Simulation summary

orthorhombic SrSi₆N₈(010) covered by rhombohedral Al₂O₃(01-12), fit 2
functional: r2SCAN+rVV10
interfacial work of separation: 1.98 J/m2
minimum distance across the interface d_min: 1.68 Å
interfacial dipole energy: -1.32 eV

monoclinic La₂Si₂O₇(001) covered by hexagonal BeO(10-10)
functional: r2SCAN+rVV10
interfacial work of separation: 1.27 J/m2
minimum distance across the interface d_min: 1.64 Å
interfacial dipole energy: 1.16 eV

R-3m Cs2O(0001) on R3m KBrO3(11-20)
functional: r2SCAN+rVV10
interfacial work of separation: 0.157 J/m2
minimum distance across the interface d_min: 3.24 Å
interfacial dipole energy: -0.939 eV

cubic BaSnO₃(100) covered by cubic ScPd₃(100)
functional: r2SCAN+rVV10
remark: this method failed a lab check: work of separation
interfacial work of separation: 2.64 J/m2

Fm-3m Rh(110) on F-43m SiC(110)
functional: r2SCAN+rVV10
remark: this method failed a lab check: work of separation
interfacial work of separation: 3.86 J/m2

Im-3m K(100) on Pbcn FeAl3Si2(001)
functional: r2SCAN+rVV10
interfacial work of separation: 1.34 J/m2
minimum distance across the interface d_min: 3.40 Å
work function difference (K minus FeAl₃Si₂): -2.53 eV

cubic SrTiO₃(100) covered by monoclinic InGa₃N₄(010) [wurtzite (11-20)]
functional: r2SCAN+rVV10
interfacial work of separation: 2.48 J/m2
minimum distance across the interface d_min: 1.95 Å
interfacial dipole energy: 0.245 eV

cubic AlAs(110) covered by trigonal Ag₂F(10-10)
functional: r2SCAN+rVV10
remark: this method failed a lab check: work of separation
interfacial work of separation: 2.12 J/m2

tetragonal MgF₂(101) covered by orthorhombic Cu₃Sn(100)
functional: r2SCAN+rVV10
remark: this method failed a lab check: work of separation
interfacial work of separation: 0.440 J/m2

monoclinic Ta₂Se₃(10-1) covered by body-centered tetragonal In(110), fit 2
functional: r2SCAN+rVV10
interfacial work of separation: 0.574 J/m2
minimum distance across the interface d_min: 3.08 Å
work function difference (In minus Ta₂Se₃): -0.583 eV

hexagonal CdS(10-10) covered by rhombohedral RbHoS₂(0001)
functional: r2SCAN+rVV10
interfacial work of separation: 0.307 J/m2
minimum distance across the interface d_min: 3.54 Å
interfacial dipole energy: -2.45 eV

6H SiC(10-10) covered by MoSi2-type OsAl₂(001)
functional: r2SCAN+rVV10
interfacial work of separation: 3.30 J/m2
minimum distance across the interface d_min: 1.99 Å
interfacial dipole energy: -1.24 eV